With r²SCAN on HSE06 geometries, we obtain for As on Si's site next to interstitial N in diamond cubic Si (Fd-3m) (charge +1, spin 1/2, about C1 symmetry, nucleus: Si with 4 Si at 2.36 to 2.45 Å, 5.67 Å from the atom with the most spin) (remark: this charge is never the stable one) a Voronoi spin population of the atom of 0.066 electrons.